{"formula": "HfB", "sg": "Cmcm", "case": "(001) surface, 6.4 Å film", "xc": "MACE-MPA-0 (machine-learned potential)", "surface energy per unit area [J m⁻²]": 2.5}
{"formula": "orthorhombic CdZn₄S₃Te₂(010)", "sg": "No. 44", "case": "slab thickness = 8.1 Å", "xc": "HSE06 hybrid DFT", "surface energy per unit area [J m⁻²]": 0.3}
{"formula": "tetragonal WRh(110)", "sg": "No. 123", "case": "slab thickness = 5.8 Å", "xc": "DFT (PBEsol)", "surface energy per unit area [J m⁻²]": 3.5}
{"formula": "monoclinic Ta₂NbW₂Mo₄(100)", "sg": "No. 12", "case": "slab thickness = 19.3 Å", "xc": "r2SCAN meta-GGA", "surface energy per unit area [J m⁻²]": 3.4}
{"formula": "rhombohedral RbDyO₂(112̄0)", "sg": "No. 166", "case": "slab thickness = 6.9 Å", "xc": "PET-OMat-S (machine-learned potential)", "surface energy per unit area [J m⁻²]": 0.8}
{"formula": "Co", "sg": "Fm-3m", "case": "(111) surface, 8.0 Å film", "xc": "HSE06 hybrid DFT", "remark": "doubtful: it includes the strain energy of another functional's geometry", "surface energy per unit area [J m⁻²]": 2.3, "lab value": "Co (Fm-3m): mean surface energy = 1.95 J/m² (solid at melting point)"}
{"formula": "trigonal CoNiCu₂(112̄0)", "sg": "No. 156", "case": "slab thickness = 7.4 Å", "xc": "r2SCAN meta-GGA", "surface energy per unit area [J m⁻²]": 2.2}
{"formula": "rhombohedral Ag₂Cu₄Al(112̄0)", "sg": "No. 160", "case": "slab thickness = 5.5 Å", "xc": "DFT (PBEsol)", "surface energy per unit area [J m⁻²]": 1.4}
{"formula": "Y3FeAg", "sg": "P21/m", "case": "(010) surface, 7.6 Å film", "xc": "vdW-DF2", "remark": "doubtful: it includes the strain energy of another functional's geometry", "surface energy per unit area [J m⁻²]": 1.0}
{"formula": "LiBC", "sg": "P63/mmc", "case": "(11-20) surface, 4.1 Å film", "xc": "DFT (PBEsol)", "surface energy per unit area [J m⁻²]": 3.2}
{"formula": "tetragonal CaMnIrGe₂(100)", "sg": "No. 119", "case": "slab thickness = 4.0 Å", "xc": "r2SCAN meta-GGA", "surface energy per unit area [J m⁻²]": 1.2}
{"formula": "cubic RhNiZn₂(110)", "sg": "No. 225", "case": "slab thickness = 4.1 Å", "xc": "DFT (PBEsol)", "surface energy per unit area [J m⁻²]": 1.8}
{"formula": "tetragonal RuRh₂Pt(100)", "sg": "No. 119", "case": "slab thickness = 9.5 Å", "xc": "DFT (PBEsol)", "surface energy per unit area [J m⁻²]": 2.9}
{"formula": "Cs2CaCl2I2", "sg": "I4/mmm", "case": "(100) surface, 10.8 Å film", "xc": "PBEsol+D3(BJ)", "surface energy per unit area [J m⁻²]": 0.4}
{"formula": "tetragonal ZrTi₂V₂N₅(110)", "sg": "No. 139", "case": "slab thickness = 4.2 Å", "xc": "vdW-DF-cx", "remark": "doubtful: it includes the strain energy of another functional's geometry", "surface energy per unit area [J m⁻²]": 1.7}
{"formula": "tetragonal Fe₄Pd₄Ni(110)", "sg": "No. 139", "case": "slab thickness = 11.4 Å", "xc": "PET-OMat-S (machine-learned potential)", "surface energy per unit area [J m⁻²]": 2.0}
{"formula": "trigonal ScHf₂N₃(101̄0)", "sg": "No. 164", "case": "slab thickness = 5.5 Å", "xc": "HSE06 hybrid DFT", "remark": "doubtful: it includes the strain energy of another functional's geometry", "surface energy per unit area [J m⁻²]": 3.0}
{"formula": "KTlO2", "sg": "R-3m", "case": "(11-20) surface, 5.2 Å film", "xc": "r2SCAN meta-GGA", "surface energy per unit area [J m⁻²]": 0.6}
{"formula": "orthorhombic BaPdZn₂(001)", "sg": "No. 63", "case": "slab thickness = 11.3 Å", "xc": "DFT-LDA", "remark": "doubtful: it includes the strain energy of another functional's geometry", "surface energy per unit area [J m⁻²]": 0.8}
{"formula": "orthorhombic V₃GaC(110)", "sg": "No. 63", "case": "slab thickness = 5.7 Å", "xc": "DFT (PBEsol)", "surface energy per unit area [J m⁻²]": 3.1}
{"formula": "orthorhombic CsK₂Br₃(010)", "sg": "No. 71", "case": "slab thickness = 6.9 Å", "xc": "PET-OMat-S (machine-learned potential)", "surface energy per unit area [J m⁻²]": 0.1}
{"formula": "ZnSiO3", "sg": "R3m", "case": "(11-20) surface, 9.4 Å film", "xc": "MACE-MPA-0+D3(BJ) (machine-learned potential)", "surface energy per unit area [J m⁻²]": 0.1}
{"formula": "YNi4Sn6", "sg": "I-42m", "case": "(001) surface, 9.3 Å film", "xc": "r2SCAN meta-GGA", "surface energy per unit area [J m⁻²]": 0.6}
{"formula": "monoclinic CdSnO₃(010)", "sg": "No. 11", "case": "slab thickness = 9.8 Å", "xc": "DFT-LDA", "remark": "doubtful: it includes the strain energy of another functional's geometry", "surface energy per unit area [J m⁻²]": 1.4}